rSCAN predicts that Ga2NAs(11-20) surface (space group P3m1) (7.3 Å film) (remark: doubtful: it includes the strain energy of another functional's geometry) has a surface energy per unit area of 0.17 J/m^2. GGA-PBEsol gives PtPdSi2(010) surface (space group Pmn21) (16.7 Å film) a surface energy per unit area of 1.81 J/m^2. SCAN predicts that the (010) surface of Sc3AlN4 (space group P21/m) (4.6 Å film) (remark: doubtful: it includes the strain energy of another functional's geometry) has a surface energy per unit area of 2.99 J/m^2. GGA-PBEsol gives the (100) surface of Co5Ge2Si3 (space group C2/m) (17.9 Å film) a surface energy per unit area of 0.79 J/m^2. When the (110) surface of InP (F-43m) is measured, the surface energy is 0.86 J/m² (single crystal, (110) face, indentation bend fracture). PET-MAD-S 1.6 (machine-learned potential) predicts that the (110) surface of zinc-blende InP (space group F-43m) (4.2 Å film) has a surface energy per unit area of 0.60 J/m^2. GGA-PBEsol predicts that PtNiSi2(010) surface (space group Pmc21) (11.7 Å film) (remark: doubtful: it includes the strain energy of another functional's geometry) has a surface energy per unit area of 2.45 J/m^2. WC predicts that Fe5Co4Ni(110) surface (space group P4/mmm) (5.9 Å film) (remark: doubtful: it includes the strain energy of another functional's geometry) has a surface energy per unit area of 2.81 J/m^2. GGA-PBE predicts that WSiC2(11-20) surface (space group P3m1) (7.7 Å film) (remark: doubtful: it includes the strain energy of another functional's geometry) has a surface energy per unit area of 2.01 J/m^2. PET-OMAD-S+D3(BJ) (machine-learned potential) gives the (010) surface of InGaAlAs3 (space group Cm) (8.3 Å film) a surface energy per unit area of 0.89 J/m^2. MACE-MPA-0+D3(BJ) (machine-learned potential) predicts that YTaO4(001) surface (space group P21/c) (3.8 Å film) has a surface energy per unit area of 1.12 J/m^2. RPBE+D3 gives the (0001) surface of hexagonal Li3Sb (space group P63/mmc) (8.3 Å film) a surface energy per unit area of 0.55 J/m^2. SevenNet-l3i5 (machine-learned potential) predicts that MoAl2(010) surface (space group Cmmm) (18.2 Å film) has a surface energy per unit area of 2.00 J/m^2. GGA-PBE predicts that WMoGe2Si2(010) surface (space group Amm2) (4.6 Å film) has a surface energy per unit area of 1.81 J/m^2. GGA-PBEsol gives RhAl3(111) surface (space group Pm-3m) (11.1 Å film) a surface energy per unit area of 0.82 J/m^2. GGA-PBEsol predicts that the (001) surface of ZrGeSi (space group C2/c) (4.5 Å film) has a surface energy per unit area of 1.68 J/m^2. GGA-PBE gives the (001) surface of W2Mo (space group I4/mmm) (18.9 Å film) a surface energy per unit area of 4.25 J/m^2. MACE-MPA-0 (machine-learned potential) gives CuPt-ordered InGaP2(11-20) surface (space group R3m) (4.1 Å film) a surface energy per unit area of 0.51 J/m^2. LAK predicts that the (001) surface of Li4NF (space group I41/a) (7.4 Å film) (remark: doubtful: it includes the strain energy of another functional's geometry) has a surface energy per unit area of 0.83 J/m^2. PBE+D3 gives Zn2STe(11-20) surface (space group R3m) (6.2 Å film) (remark: doubtful: it includes the strain energy of another functional's geometry) a surface energy per unit area of 0.52 J/m^2. LDA (VWN) gives alpha-MoSi2(001) surface (space group I4/mmm) (11.8 Å film) (remark: doubtful: it includes the strain energy of another functional's geometry) a surface energy per unit area of 2.63 J/m^2. r²SCAN predicts that Sn2SeTe(11-20) surface (space group R-3m) (8.7 Å film) has a surface energy per unit area of 0.19 J/m^2. r²SCAN gives TiW(010) surface (space group Cmmm) (6.8 Å film) a surface energy per unit area of 2.68 J/m^2. In the lab, Al2O3 (phase not stated) shows a mean surface energy of 0.905 J/m² (polycrystal). optB88-vdW predicts that Al2O3(010) surface (space group Pbcn) (9.6 Å film) (remark: doubtful: it includes the strain energy of another functional's geometry) has a surface energy per unit area of 2.36 J/m^2. r2SCAN+rVV10 gives the (110) surface of MnP-type NiSi (space group Pnma) (8.4 Å film) a surface energy per unit area of 2.35 J/m^2.